According to r2SCAN+rVV10, one Pt adatom at the triangular-microfaceted B step of the Cu(111) surface (remark: the adatom is metastable, as it's lower once it enters or rearranges the surface) has a distance to the nearest Cu atom (at the step's foot) of 2.46 Å, a Bader charge (at the step's foot) of -0.57 e and a magnitude of its Hirshfeld spin moment (at the step's foot) of 0.00 μB.